Calculated properties

Compound & Space group & Case & Method & Remark & Result \\
\hline
MgCd4Se5 & - & (010) film, about 9 Å thick ({110} on the underlying cubic axes) & HSE06 hybrid DFT & - & theoretical direct band gap 2.547 eV \\
TiCoSi & P-62m & substitutional Ag impurity at the Si site (Ag_Si) (next to 3 Co and 6 Ti), site fraction 1/9 & r2SCAN meta-GGA & - & lattice parameter a 6.128 angstrom; c-axis lattice parameter 3.586 angstrom; mean dopant–neighbour distance over the 9 closest atoms 2.605 angstrom; relative change in volume per atom 1.983 % \\
AgCu2GaS4 & Pmn2_1 & neutral Ag antisite on the Ga site (Ag_Ga), 32-atom simulation cell & BEEF-vdW & - & density of electronic states g(E) within roughly 0.4 eV on either side of the Fermi level 0.698 states/eV per atom \\
ZrSnSe4 & P2/c & sheet, 1 ML & r2SCAN meta-GGA & - & electron affinity χ 5.51 eV \\
Mn2ZnC (11-20) surface & R-3m & film 5.6 angstroms in thickness & HSE06 hybrid DFT & - & theoretical bandgap energy 0.00 eV \\
TaPt & - & (110) film, t_film ≈ 9 Å, surface ∥ parent {11-22}_hex, Pd replacing the outermost Pt & HSE06 hybrid DFT & - & WF 4.32 eV \\
Nb3V2C2N3 & P3m1 & substitutional Ta impurity at the Nb site (Ta_Nb) (site 1 of 3), site fraction 1/12 & r2SCAN+SOC & - & substitution energy -0.05 eV \\
Tl2ZnSiTe4 (100) surface & I-42m & film 12.5 angstroms in thickness & DFT-LDA & - & E_vac − E_VBM 5.46 eV \\
MgZrZn2 (110) surface & P4/mmm & film 6.5 angstroms in thickness & r2SCAN meta-GGA & - & average nearest-neighbor distance 2.814 angstrom; film thickness measured between the outermost atomic centers 4.803 angstrom; min. internuclear distance 2.759 angstrom \\
cadmium(II) selenide (100) surface & P4_2/mnm & film 11.1 angstroms in thickness & r2SCAN+D3(BJ)-ATM+SOC & doubtful: it includes the strain energy of another functional's geometry & surface energy γ 0.31 J/m^2 \\
Zr3InN & Cmcm & substitutional O impurity at the N site (O_N), site fraction 1/6 & r2SCAN meta-GGA & - & density of electronic states g(E) within roughly 0.4 eV on either side of the Fermi level 0.520 states/eV per atom \\
In3Al4P2As5 & P1 & substitutional Se impurity at the P site (Se_P) (site 2 of 2), site fraction 1/4 & optB86b-vdW & - & theoretical width of the largest electronic gap close to EF 0.914 eV; theoretical energy gap between occupied and unoccupied states 0.000 eV \\
CuSiO3 & Pmma & Cr substituting for Cu, 1 in 6 & rVV10 & not the ground state & substitution energy -1.96 eV \\
Sc4Rh2PdZn & R-3m & - & r2SCAN meta-GGA & - & lattice parameter a 4.603 angstrom; c-axis lattice parameter 22.66 angstrom \\
Y5Ir2O12 & C2/m & - & HSE06 hybrid DFT & doubtful: the cell isn't fully relaxed & magnetic moment per atom 0.16 μB per atom \\
GaBr2 & - & (001) film, about 10 Å thick & rev-vdW-DF2 & - & theoretical direct band gap 2.965 eV \\
ordered Sn3SbTe0.5Se1.5 & P-1 & substitutional P impurity at the Se site (P_Se) (site 2 of 2), site fraction 1/9 & r2SCAN+rVV10+SOC & doubtful: the cells may differ in a second way, such as a distortion that only some of them made, so their differences needn't come from the stated change & density of electronic states g(E) within roughly 0.4 eV on either side of the Fermi level 0.377 states/eV per atom \\
Sc2TiRh5B2 & P4/mbm & substitutional C impurity at the B site (C_B), site fraction 1/8 & r2SCAN meta-GGA & - & lattice parameter a 9.259 angstrom; c-axis lattice parameter 3.120 angstrom; mean dopant–neighbour distance over the 6 closest atoms 2.183 angstrom; relative change in volume per atom -0.124 % \\
In2SbBi & I-42d & - & HSE06 hybrid DFT & doubtful: it includes the strain energy of another functional's geometry & heat of formation -0.15 eV per atom \\
La2Pt2In & P4/mbm & substitutional Ga impurity at the In site (Ga_In), site fraction 1/6 & r2SCAN meta-GGA & - & substitution energy 0.39 eV \\
Cs2NaWF6 & Fm-3m & substitutional Rb impurity at the Cs site (Rb_Cs), site fraction 1/6 & r2SCAN meta-GGA & - & lattice parameter a 8.773 angstrom; mean dopant–neighbour distance over the 12 closest atoms 3.022 angstrom; relative change in volume per atom -1.431 % \\
VMoNi12Ga2 & I4/mmm & - & PBEsol+DMFT & - & largest persistent d-electron local moment in the paramagnet 0.335 μ_B; maximum instantaneous local moment of a d shell 1.899 μ_B; quasi-particle mass in units of the bare band mass 1.385 \\
Sr2NiGe & R3m & substitutional Si impurity at the Ge site (Si_Ge), site fraction 1/7 & r2SCAN meta-GGA & - & density of electronic states g(E) within roughly 0.4 eV on either side of the Fermi level 0.819 states/eV per atom \\
NbW4S10 & Cm & neutral vacant S site (Va_S) (site 6 of 10), 30-atom host supercell, chemical potentials taken from the elemental phases & HSE06+D3(BJ) & doubtful: it includes the strain energy of another functional's geometry & defect formation energy 3.93 eV \\
Fe3Co5 (11-20) surface & P3m1 & film 4.9 angstroms in thickness & MEAM (force field) & - & surface energy γ 2.21 J/m^2 \\
NaInGe & F-43m & substitutional Mg impurity at the Na site (Mg_Na), site fraction 1/8 & DFT (PBEsol) & - & density of electronic states g(E) within roughly 0.4 eV on either side of the Fermi level 0.177 states/eV per atom \\
ordered Hf0.75Zr0.25Re2 & P3m1 & - & DFT (PBEsol) & - & atomic volume 16.9 Å³ per atom \\
TaFe2Pt (100) surface & I-4m2 & film 5.6 angstroms in thickness & DFT (PBEsol) & - & average nearest-neighbor distance 2.581 angstrom; film thickness measured between the outermost atomic centers 3.703 angstrom; min. internuclear distance 2.524 angstrom \\
TlSe-type InGaTe2 & I4/mcm & P substituting for Te, 1 in 16 & HSE06 hybrid DFT & - & theoretical energy gap between occupied and unoccupied states 0.000 eV \\
Hf3S2Te4 & P3m1 & - & r2SCAN+D3(BJ) & doubtful & density of electronic states g(E) within roughly 0.4 eV on either side of the Fermi level 0.147 states/eV per atom \\
plutonium(III) hydride & P6_3/mmc & substitutional C impurity at the H site (C_H) (9-fold site), doped with 5.56% carbon & DFT-LDA & not the ground state & density of electronic states g(E) within roughly 0.4 eV on either side of the Fermi level 1.383 states/eV per atom; spin polarisation of the electronic states near the Fermi level 96.93 %; net spin magnetisation per cell 26.76 μ_B; largest local spin magnetic moment μ_spin 3.850 μ_B \\
Sr4Mg3Ag & P4/mmm & (110) surface, 11.4 Å film & HISS & - & WF 2.77 eV \\